{"formula": "B2 Si2 Ta3 Y2", "sg": "P2_1/c, monoclinic", "xc": "DFT (PBE)", "crystallographic density Dx [g cm⁻³]": 9.09, "decomposition energy ΔEd (compound minus competing phases) [meV per atom]": 241, "cohesive energy (E_coh) [eV/atom]": 6.58, "density of states at the Fermi level [per eV per atom]": 0.49}
{"formula": "Au1 Br1 Te2", "sg": "Cmcm, orthorhombic", "xc": "r²SCAN+rVV10", "crystallographic density Dx [g cm⁻³]": 7.67, "decomposition energy ΔEd (compound minus competing phases) [meV per atom]": 50, "cohesive energy (E_coh) [eV/atom]": 2.75}
{"formula": "Ac2 Cd1 Te4", "sg": "Fd-3m, cubic", "xc": "r²SCAN+rVV10", "crystallographic density Dx [g cm⁻³]": 6.12, "decomposition energy ΔEd (compound minus competing phases) [meV per atom]": 145, "cohesive energy (E_coh) [eV/atom]": 4.09}
{"formula": "Ag1 Fe2 O4", "sg": "P-1, triclinic", "xc": "r2SCAN meta-GGA", "crystallographic density Dx [g cm⁻³]": 5.11, "decomposition energy ΔEd (compound minus competing phases) [meV per atom]": 93, "cohesive energy (E_coh) [eV/atom]": 4.53}
{"formula": "B1 Lu1", "sg": "R-3m, rhombohedral", "xc": "DFT (PBE)", "crystallographic density Dx [g cm⁻³]": 9.91, "decomposition energy ΔEd (compound minus competing phases) [meV per atom]": 48, "cohesive energy (E_coh) [eV/atom]": 5.68, "density of states at the Fermi level [per eV per atom]": 0.71}
{"formula": "Al2 B2 Ba1 O7", "sg": "C2, monoclinic", "xc": "r2SCAN meta-GGA", "crystallographic density Dx [g cm⁻³]": 2.84, "decomposition energy ΔEd (compound minus competing phases) [meV per atom]": 52, "cohesive energy (E_coh) [eV/atom]": 6.48}
{"formula": "NiMnO2(OH)2", "sg": "Fdd2", "xc": "r2SCAN meta-GGA", "crystallographic density Dx [g cm⁻³]": 4.95, "decomposition energy ΔEd (compound minus competing phases) [meV per atom]": 18, "cohesive energy (E_coh) [eV/atom]": 4.45}
{"formula": "Bi1 Cs1 O8 S2", "sg": "P321, trigonal", "xc": "r²SCAN+rVV10", "crystallographic density Dx [g cm⁻³]": 4.44, "decomposition energy ΔEd (compound minus competing phases) [meV per atom]": 21, "cohesive energy (E_coh) [eV/atom]": 4.38}
{"formula": "potassium hexafluoroplumbate(IV) (K2PbF6)", "sg": "P2_1/c, monoclinic", "xc": "r²SCAN+rVV10", "crystallographic density Dx [g cm⁻³]": 4.33, "cohesive energy (E_coh) [eV/atom]": 3.78}
{"formula": "Mg2 N3 Nb1", "sg": "Cmcm, orthorhombic", "xc": "r2SCAN meta-GGA", "crystallographic density Dx [g cm⁻³]": 4.15, "decomposition energy ΔEd (compound minus competing phases) [meV per atom]": 16, "cohesive energy (E_coh) [eV/atom]": 5.26}
{"formula": "B3 Cr1 Ta1", "sg": "Cmcm, orthorhombic", "case": "no spin", "xc": "DFT (PBE)", "crystallographic density Dx [g cm⁻³]": 9.84, "cohesive energy (E_coh) [eV/atom]": 6.80, "density of states at the Fermi level [per eV per atom]": 0.49}
{"formula": "Ag3 O3 Tl1", "sg": "P2_1/c, monoclinic", "xc": "r2SCAN meta-GGA", "crystallographic density Dx [g cm⁻³]": 8.95, "decomposition energy ΔEd (compound minus competing phases) [meV per atom]": 52, "cohesive energy (E_coh) [eV/atom]": 3.07, "density of states at the Fermi level [per eV per atom]": 0.06}